Computed values

KLaTi2O6 (space group P4/mmm) by PBE -> ΔE vs. Amm2 order 21.16 meV atom⁻¹
Zr2SrBaO6 (space group P4/mmm, #123) by r2SCAN+rVV10 (remark: doubtful: it includes the strain energy of another functional's geometry) -> ΔE vs. Amm2 order 1.028 meV atom⁻¹